Computed values

When an aluminum–aluminum defect pair (Al(Si)–Al(Si)) in zircon-type ZrSiO4 is calculated with HSE06, the metastable acceptor ionization energy (0/−1) is 1.43 eV, the metastable E_c − ε(0/−1) is 5.02 eV, the metastable ε(−1/−2) − E_v is 0.88 eV and the metastable E_c − ε(−1/−2) is 5.57 eV.
When a fluorine substitutional on oxygen (F(O)) in Ca2ZnO3 [No. 36] (site 4a at 0 0.37 0.05) is calculated with HSE06, the ε(+1/−1) − E_v is 3.81 eV and the E_c − ε(+1/−1) is 0.26 eV.
When the (1 1 0) surface of chalcopyrite CuGaTe2 (top layer CuGaTe2, then CuGaTe2) is calculated with r2SCAN+rVV10, the isotropic surface stress f (tensile positive) is 0.4 N/m.
When CuPt-ordered Ga2AsP is calculated with r2SCAN, the atomic volume is 21.5 Å³ per atom.
We ran r2SCAN with HSE06 band edges on a tin substitutional on arsenic (Sn(As)) in zinc-blende GaAs [No. 216] (in the growth that favours it most) and found that its midgap formation energy is 0.83 eV.
We ran HSE06 on the (010) surface of RbMnO2 [P-1] (ending in Rb over Rb and 3 O, from the bulk band edges) and found that its electron affinity is -0.09 eV.
We ran r2SCAN+rVV10 with HSE06 band edges on a silver substitutional on cadmium (Ag(Cd)) in hexagonal CsCdBr3 (in the growth that favours it most) and found that its midgap formation energy is 0.40 eV.
When a fluorine substitutional on sulfur (F(S)) in Ba5Se4S [No. 71] is calculated with HSE06, the ε(+1/0) − E_v is 2.80 eV and the donor ionization energy (+1/0) is 0.04 eV.